crystal, space group, method, "energy of mixing ΔE_mix (reference states: CsScS₂ and RbScS₂, both in space group R3m) [meV/atom]"
CsRb₃Sc₄S₈, R3m, hybrid DFT (HSE06), 3.695